Simulation summary

TASK run on an O vacancy near the interface of amorphous HfO2 on amorphous Al2O3, 0.9 Å into the amorphous HfO2 from interface 1 (remark: one site in one model; a metastable level in HSE06; the defect moves or rebonds away from this site; a nearby site is lower; a lower state of another sort isn't counted; a lower structure may be missing; the same calculation in HSE06 missed its lab check) finished: ε(+2/+1) − E_VBM, a-HfO₂ = 4.73 eV